First-principles data

r2SCAN run on Sr4ZrPb3O12 (P-1, No. 2) finished: mean nearest-neighbour (NN) distance of lead for a coordination number of 6 = 2.172 angstrom
PBEsol run on Sn5PbS2Se4 (C2/m, No. 12) finished: mean nearest-neighbour (NN) distance of lead for a coordination number of 6 = 3.008 angstrom, mean nearest-neighbour (NN) distance of tin for a coordination number of 6 = 2.942 angstrom
r2SCAN run on ZnPbSn2S2Se2 (P2/m, No. 10) finished: mean nearest-neighbour (NN) distance of lead for a coordination number of 6 = 2.969 angstrom, mean nearest-neighbour (NN) distance of zinc for a coordination number of 6 = 2.827 angstrom
PBEsol run on Pb4S3Se (C2/m, No. 12) finished: mean nearest-neighbour (NN) distance of lead for a coordination number of 6 = 2.977 angstrom